Calculated properties

We ran optB86b-vdW on r²SCAN geometries on dissolved Cr in ZrC [Fm-3m] (rich limits set by the pure elements or spontaneous vacancies, ignoring other compounds) (remark: the same calculation in r2SCAN missed its lab check; this route is in doubt) and found that its equilibrium activation energy of diffusion by Zr vacancies, from its most stable site (Zr-rich) is 11.30 eV and its equilibrium activation energy of diffusion by Zr vacancies, from its most stable site (C-rich) is 10.11 eV. When dissolved Os in ZrSi2 [Cmcm] (rich limits set by the pure elements or spontaneous vacancies, ignoring other compounds) is calculated with RPBE on r²SCAN geometries (remark: the same calculation in r2SCAN missed its lab check; this route is in doubt), the equilibrium activation energy of diffusion by Zr vacancies, from its most stable site (Zr-rich) is 9.48 eV and the equilibrium activation energy of diffusion by Zr vacancies, from its most stable site (Si-rich) is 6.15 eV. When Zn in solid solution in ZrB2 [P6/mmm, hexagonal] (rich limits set by the pure elements or spontaneous vacancies, ignoring other compounds) is calculated with PBEsol on r²SCAN geometries (remark: the same calculation in r2SCAN missed its lab check; may not be converged with the cell's size; this route is in doubt), the equilibrium activation energy of diffusion by Zr vacancies, from its most stable site (Zr-rich) is 13.95 eV and the equilibrium activation energy of diffusion by Zr vacancies, from its most stable site (B-rich) is 7.20 eV.